First-principles data

Within PET-OMAD-S+D3(BJ) (machine-learned potential), NaLiAl2Se4 (I-4) (remark: doubtful: it relaxed to a cell whose proportions differ from the given one's by over 8%) is found to have a lowest zone-center optical phonon frequency (negative if imaginary) of 54.65 cm^-1.